Calculated properties

rev-vdW-DF2 predicts that cyclic C(CH₂CH₂)CHCHCHCH adsorbed on the Ir(100) surface has a shortest bond from adsorbate C to surface Ir of 2.12 Å and a longest C-C bond length within the adsorbate of 1.52 Å.